Computed values

[r2SCAN] YRh4ZnIn2 in P4/mmm: enthalpy of formation = -0.7 eV atom⁻¹
[r²SCAN+rVV10] RbUS4 in C2/c: electron DOS effective mass = 13 mₑ, effective conduction band density of states (300 K) = 1.2e+21 cm⁻³, energy difference from the first conduction band to the next with the same spin = 0.00 eV, hole mass = 11 mₑ, density of states effective mass of holes = 13 mₑ, effective density of states in the valence band at 300 K = 1.2e+21 cm⁻³
[r²SCAN shifted to the HSE06 gap with spin–orbit coupling] SrBi2Se4 in Cmcm: n(0) = 3.95, ion-clamped dielectric constant = 15.6, refractive index at 589 nm = 4.38, Δn(λ → ∞) = 0.360, Δn(589 nm) = 0.230, direct optical absorption onset E_onset at 1 μm⁻¹ = 0.66 eV
[r2SCAN] Y3Rh9Si2Bi3 in P-62m: abs. cross section per particle volume (small sphere in water, 400–700 nm) = 16 μm²/μm³, abs. cross section per particle volume (small sphere in water, 700–1350 nm) = 4.8 μm²/μm³